First-principles data

YScNi2Ga2 (space group P-3m1) by r2SCAN meta-GGA -> number of electrons in occupied 4s states per Ga atom 1.2, occupied Ga 4s band centre relative to EF -6.63 eV, number of electrons in occupied 4p states per Ga atom 2.6, occupied Ga 4p band centre relative to EF -2.33 eV
In2Cd3S6 (space group R3, no. 146) by r2SCAN+rVV10 -> conduction-band effective mass parallel to the ab plane 0.23 mₑ, electron effective mass me* along the c direction 0.20 mₑ
BaGeP2 (space group C2/c, no. 15) by r2SCAN+rVV10 -> average electron effective mass 0.42 mₑ
VTaMnO6 (space group P-31c, no. 163) by r2SCAN+U -> electron DOS effective mass 12 mₑ, NC (300 K) 9.9e+20 per cm³, energy difference from the first conduction band to the next with the same spin 0.05 eV, hole eff. mass 3.2 mₑ, mh* (DOS) 9.6 mₑ, Nv at 300 K 7.5e+20 per cm³
RuNb3 (space group P4/mmm, no. 123) by r2SCAN meta-GGA -> plasma frequency 5.88 eV, root-mean-square Fermi velocity 6.87 ×10⁵ m/s, ρ0λ product 10.4 ×10⁻¹⁶ Ω m², min. plasma freq. 5.65 eV, maximum plasma frequency 5.99 eV, resistivity–mean free path product along the best axis 9.90 ×10⁻¹⁶ Ω m²
C9H15GdO12 (space group Cc) by r2SCAN+rVV10 -> c-axis hole effective mass 1.1 mₑ
CsLaN4H8 (space group Cc, no. 9) by HSE06 hybrid DFT -> computed VBM–CBM gap 3.97 eV
Ga4Zn2Sr3 (space group C2/m, no. 12) by r2SCAN meta-GGA -> mean Bader charge on strontium atoms 1.38 e, mean Bader charge on zinc atoms -0.49 e, mean Bader charge on gallium atoms -0.79 e
InZnZr2 (space group P4/mmm, no. 123) by r2SCAN meta-GGA -> color coordinate L* 74, CIELAB a* -1, CIE 1976 b* coordinate -1, colour coordinate C* (CIELAB) 2
YbCuGe (space group P63/mmc) by r2SCAN meta-GGA -> optical reflectivity R at 450 nm 55 %, optical reflectivity R at 550 nm 62 %, optical reflectivity R at 633 nm 66 %, optical reflectivity R at 650 nm 66 %
PdCuS6 (space group P-1, no. 2) by r2SCAN+rVV10 -> atomic volume 19.5 Å3/atom
Os4Lu3Si13 (space group Pm-3n, no. 223) by r2SCAN meta-GGA -> N(EF) 0.25 per eV per atom
In5Y3S12 (space group P21/m, no. 11) by r2SCAN with spin–orbit coupling -> energy separation of the spin-split valence bands 0.00 meV, α (VB spin splitting) 0.00 eV Å, energy separation of the spin-split conduction bands 0.00 meV, spin-splitting strength α in the conduction band 0.00 eV Å
CeBaNa2Cl8 (space group P2/m, no. 10) by r2SCAN+rVV10 -> average Bader volume per Na atom 10.0 Å3, average Bader volume per Ba atom 25.7 Å3, average Bader volume per Ce atom 17.9 Å3, average Bader volume per Cl atom 31.6 Å3
Ga3AgSr (space group I-4m2, no. 119) by r2SCAN meta-GGA -> ħω_p (intraband, unscreened) 5.51 eV, unscreened plasma energy (minimum over polarisation directions) 5.28 eV, lowest volume plasmon energy Ep 12.95 eV, solar absorptivity of the opaque material 40 %, visible light transmittance of a 10 nm film 18 %, width of the photon-energy range with hyperbolic dispersion 0.00 eV
C30H24O4P2 (space group P-1, no. 2) by r2SCAN+rVV10 shifted to the HSE06 gap -> zero-frequency electronic refractive index 1.77, clamped-ion dielectric permittivity ε(∞) 3.15, RI at 589 nm 1.82, static electronic birefringence 0.090, optical anisotropy Δn (589 nm) 0.100, Abbe number (νd) 24
MnIF2 (space group C2/m, no. 12) by HSE06 hybrid DFT -> magnitude of the largest Mn magnetic moment within atomic spheres 4.28 Bohr magnetons
Ag6Se2S (space group P42/mnm, no. 136) by r2SCAN shifted to the HSE06 gap -> zero-frequency electronic refractive index 3.08, clamped-ion dielectric permittivity ε(∞) 9.49, RI at 589 nm 3.56, static electronic birefringence 0.762, optical anisotropy Δn (589 nm) 0.263, direct absorption edge (α = 1 μm⁻¹) 1.31 eV
Ba3Au2Ge2 (space group Immm) by r2SCAN meta-GGA -> ħω_p (intraband, unscreened) 2.35 eV, unscreened plasma energy (minimum over polarisation directions) 2.04 eV, lowest volume plasmon energy Ep 10.09 eV, solar absorptivity of the opaque material 56 %, visible light transmittance of a 10 nm film 37 %, width of the photon-energy range with hyperbolic dispersion 0.00 eV
C11H17Cl3O4 (space group P21, no. 4) by r2SCAN+rVV10 -> hole effective mass along the b axis 4.6 mₑ
LiCa2NpSe4 (space group P2/m) by r2SCAN+rVV10 shifted to the HSE06 gap -> computed onset–gap separation (E_onset − E_gap) 0.00 eV, direct absorption edge (α = 10 μm⁻¹) 2.62 eV, linear absorption coefficient (direct transitions, 589 nm) 4.7 per μm, ideal PCE at 0.5 μm absorber thickness (direct transitions only) 32.9 %
AgHfB2O6 (space group C2/c, no. 15) by r2SCAN meta-GGA -> m* of holes at 3° from the c-axis 2.1 mₑ, m* of holes at 3° from the normal to (100) 6.0 mₑ, hole effective mass along the b axis 38 mₑ
NbInKCl6 (space group P-31c, no. 163) by r2SCAN+rVV10 -> minimum Nb–Cl interatomic distance 2.43 Å, minimum In–Cl interatomic distance 3.05 Å, minimum K–Cl interatomic distance 3.09 Å
SnNiLu (space group Pnma, no. 62), recoil-free γ-ray resonance absorption by tin-119 by r2SCAN meta-GGA -> δ(Sn) relative to CaSnO3 or SnO2 1.60 mm/s, Sn quadrupole splitting -0.90 mm/s, Vzz(Sn) 10.8 ×10²¹ V/m², Sn quadrupolar asymmetry parameter ηQ 0.06